DFT results

We ran GGA-PBEsol on Ti4AuZn (P4/mmm) and found that its DOS within ~0.2 eV of EF is 0.697 states/eV per atom, its GH is 58.91 GPa, its Young's modulus (Voigt–Reuss–Hill average) is 154.4 GPa, its C11 is 213.6 GPa, its C12 is 70.91 GPa and its C13 is 125.2 GPa.
We ran WC on NiAgCu2 (I4/mmm) and found that its DOS within ~0.2 eV of EF is 0.477 states/eV per atom and its average band velocity magnitude at EF is 5.285 10⁵ m/s.
We ran LDA on the (11-20) surface of rhombohedral Mg8Ag6Sn (R-3, no. 148) (8.0 Å thick) (remark: doubtful) and found that its DOS within ~0.2 eV of EF is 0.342 states/eV per atom.
We ran vdW-DF-C09 on hexagonal Al2C (P63/mmc, no. 194) and found that its DOS within ~0.2 eV of EF is 0.062 states/eV per atom.
When the (010) surface of monoclinic In2AlSb3 (Cm, no. 8) (11.5 Å thick) is calculated with r²SCAN, the DOS within ~0.2 eV of EF is 0.403 states/eV per atom.
We ran GAM on the (001) surface of Ca3RhCu (Pmmn) (6.5 Å film) (remark: doubtful) and found that its DOS within ~0.2 eV of EF is 0.569 states/eV per atom.
We ran HISS on LaYAgCu (P4mm) and found that its DOS within ~0.2 eV of EF is 0.568 states/eV per atom.
When the (110) surface of tetragonal Zr3Au (P4/mmm, no. 123) (6.8 Å thick) is calculated with HSE, the DOS within ~0.2 eV of EF is 0.910 states/eV per atom.
We ran HSE on the (110) surface of cubic Y2RuCo (Fm-3m, no. 225) (14.1 Å thick) (remark: doubtful: the cells may be in different spin or electronic states, so their differences needn't come from the stated change) and found that its DOS within ~0.2 eV of EF is 0.523 states/eV per atom.
We ran rMS-RPBEl on the (101) surface of B11 TiAg (P4/nmm, no. 129) (13.5 Å thick) (remark: doubtful) and found that its DOS within ~0.2 eV of EF is 0.699 states/eV per atom.
When the (111) surface of Hf2Co6B (Fm-3m) (8.6 Å film) is calculated with GGA-PBEsol, the DOS within ~0.2 eV of EF is 0.972 states/eV per atom, the spin polarisation of the electronic states near the Fermi level is -53.84 % and the largest local magnetic moment (spin contribution) is 0.694 μ_B.
When the (10-10) surface of hexagonal Y3RhPd2Sn3 (P-62m, no. 189) (13.0 Å thick) is calculated with mBEEF, the DOS within ~0.2 eV of EF is 0.503 states/eV per atom.
When the (100) surface of CaZn2GaAl (Imm2) (8.1 Å film) is calculated with r²SCAN (remark: doubtful), the DOS within ~0.2 eV of EF is 0.357 states/eV per atom.
When the (110) surface of tetragonal Ni5Ga4Al (P4/mmm, no. 123) (4.1 Å thick) is calculated with r²SCAN, the DOS within ~0.2 eV of EF is 0.650 states/eV per atom.
We ran HISS on the (11-20) surface of rhombohedral Sc2C (R-3m, no. 166) (13.2 Å thick) and found that its DOS within ~0.2 eV of EF is 0.376 states/eV per atom.
When the (10-10) surface of hexagonal Y6Ga2Al (P-62m, no. 189) (20.2 Å thick) is calculated with HSE12s, the DOS within ~0.2 eV of EF is 1.027 states/eV per atom.
We ran mBEEF on the (10-10) surface of hexagonal Y3AuAl3Si2 (P-62m, no. 189) (6.0 Å thick) and found that its DOS within ~0.2 eV of EF is 0.208 states/eV per atom.
We ran GGA-PBEsol on the (010) surface of monoclinic Ba2In2Bi2P (C2/m, no. 12) (10.8 Å thick) (remark: doubtful) and found that its DOS within ~0.2 eV of EF is 0.277 states/eV per atom.
When the (11-20) surface of rhombohedral BaPdAg2 (R-3m, no. 166) (9.3 Å thick) is calculated with HSE, the DOS within ~0.2 eV of EF is 0.418 states/eV per atom.
When monoclinic VTeSe4 (C2/m, no. 12) is calculated with r²SCAN+SOC, the DOS within ~0.2 eV of EF is 0.247 states/eV per atom, the largest local magnetic moment (spin contribution) is 1.612 μ_B and the largest absolute orbital contribution to an atom's magnetic moment is 0.037 μ_B.
When TiCuAl (P-6m2) is calculated with r²SCAN-L, the DOS within ~0.2 eV of EF is 0.758 states/eV per atom and the average band velocity magnitude at EF is 3.045 10⁵ m/s.
We ran r²SCAN+SOC on the (100) surface of tetragonal LaPdAuSn2 (P4/nmm, no. 129) (4.6 Å thick) and found that its DOS within ~0.2 eV of EF is 0.701 states/eV per atom.
We ran vdW-DF-cx on the (010) surface of monoclinic Ag4Al3 (Cm, no. 8) (5.9 Å thick) and found that its DOS within ~0.2 eV of EF is 0.358 states/eV per atom.
We ran BEEF-vdW on the (010) surface of Zr5TiZn6 (Cmmm) (6.9 Å film) (remark: doubtful) and found that its DOS within ~0.2 eV of EF is 0.992 states/eV per atom.
We ran r²SCAN+SOC on the (010) surface of Y6C2PS3 (C2/m) (11.3 Å film) and found that its DOS within ~0.2 eV of EF is 0.431 states/eV per atom.
When tetragonal Cu3InSe4 (I-42m, no. 121) is calculated with GGA-PBEsol, the DOS within ~0.2 eV of EF is 0.615 states/eV per atom, the GH is 16.17 GPa, the Young's modulus (Voigt–Reuss–Hill average) is 45.14 GPa, the C11 is 84.45 GPa, the C12 is 67.64 GPa and the C13 is 65.46 GPa.
We ran HISS on the (11-20) surface of La3Bi2S (P-3m1) (8.9 Å film) and found that its DOS within ~0.2 eV of EF is 0.309 states/eV per atom.
When the (010) surface of Sc2Pd2Ge3 (Cmcm) (8.8 Å film) is calculated with HSE, the DOS within ~0.2 eV of EF is 0.422 states/eV per atom.
We ran LDA on the (001) surface of orthorhombic ZrPtGe (Pnma, no. 62) (3.8 Å thick) and found that its DOS within ~0.2 eV of EF is 0.986 states/eV per atom.
We ran GGA-PBEsol on a (001)-oriented slab of TiPtAu (ca. 8 Å thick, in the ordered crystal's own setting) and found that its DOS within ~0.2 eV of EF is 0.939 states/eV per atom.
When the (0001) surface of 9R Li (R-3m, no. 166) (14.9 Å thick) is calculated with TASK, the DOS within ~0.2 eV of EF is 0.450 states/eV per atom.
We ran LDA on the (100) surface of MgNiSn2 (Cmmm) (11.5 Å film) and found that its DOS within ~0.2 eV of EF is 0.526 states/eV per atom.